DFT results

With GGA-PBE, we obtain for the (110) surface plane of NbC (niobium carbide) in F-43m (6.8 Å film) an electronic DOS in a window of about ±0.2 eV centered on the Fermi energy of 0.327 states/eV per atom.
With GGA-PBE, we obtain for the (11-20) surface plane of NiPd in R-3m (5.3 Å film) an electronic DOS in a window of about ±0.2 eV centered on the Fermi energy of 1.685 states/eV per atom, a spin polarization near the Fermi level of -81.25 % and a largest atomic spin magnetic moment of 0.935 μB.
Calculations on the (100) surface plane of rutile vanadium dioxide (6.8 Å film) with GGA-PBE yield an electronic DOS in a window of about ±0.2 eV centered on the Fermi energy of 0.387 states/eV per atom, a spin polarization near the Fermi level of 96.95 % and a largest atomic spin magnetic moment of 1.441 μB.
With GGA-PBEsol, we obtain for InLi3 in Fm-3m an electronic DOS in a window of about ±0.2 eV centered on the Fermi energy of 0.392 states/eV per atom and a Fermi-surface average of vF of 8.670 10⁵ m/s.
With optB88-vdW, we obtain for WTa2S6 in Cm an electronic DOS in a window of about ±0.2 eV centered on the Fermi energy of 0.540 states/eV per atom.
Calculations on the (100) surface plane of C49-titanium disilicide (7.0 Å film) with GGA-PBE yield an electronic DOS in a window of about ±0.2 eV centered on the Fermi energy of 0.594 states/eV per atom.
With GGA-PBEsol, we obtain for the (010) surface plane of SnSi2CGe2 in Imm2 (3.8 Å film) an electronic DOS in a window of about ±0.2 eV centered on the Fermi energy of 0.411 states/eV per atom.
With GGA-PBEsol, we obtain for the (100) surface plane of Pb4AuRh in I422 (10.4 Å film) an electronic DOS in a window of about ±0.2 eV centered on the Fermi energy of 0.549 states/eV per atom.
With DFT-LDA, we obtain for a slab model of the (110) surface of AuTi (about 7 Å thick, with Pd for the outermost Au) an electronic DOS in a window of about ±0.2 eV centered on the Fermi energy of 1.372 states/eV per atom, a spin polarization near the Fermi level of 4.28 % and a largest atomic spin magnetic moment of 0.465 μB.
With optB88-vdW, we obtain for the (110) surface plane of Cr2Nb2CN in P4mm (8.6 Å film) an electronic DOS in a window of about ±0.2 eV centered on the Fermi energy of 0.616 states/eV per atom.
With GGA-PBE, we obtain for a slab model of the (10-10) surface of Ag (silver) (about 7 Å thick) (remark: doubtful) an electronic DOS in a window of about ±0.2 eV centered on the Fermi energy of 0.266 states/eV per atom.
With GGA-PBEsol, we obtain for the (010) surface plane of InSn in C2/m (11.8 Å film) (remark: doubtful) an electronic DOS in a window of about ±0.2 eV centered on the Fermi energy of 0.448 states/eV per atom.
Calculations on the (001) surface plane of Ni2CoSi6 in Immm (17.0 Å film) with GGA-PBEsol yield an electronic DOS in a window of about ±0.2 eV centered on the Fermi energy of 0.163 states/eV per atom.
Calculations on L10 ZnNi with GGA-PBEsol yield an electronic DOS in a window of about ±0.2 eV centered on the Fermi energy of 0.312 states/eV per atom and a Fermi-surface average of vF of 7.235 10⁵ m/s.
With DFT-LDA, we obtain for the (001) surface plane of epsilon-dititanium nitride (7.5 Å film) an electronic DOS in a window of about ±0.2 eV centered on the Fermi energy of 0.945 states/eV per atom.
Calculations on the (100) surface plane of Fe2BaS4 in I4/m (7.3 Å film) with RPBE (remark: doubtful) yield an electronic DOS in a window of about ±0.2 eV centered on the Fermi energy of 0.954 states/eV per atom.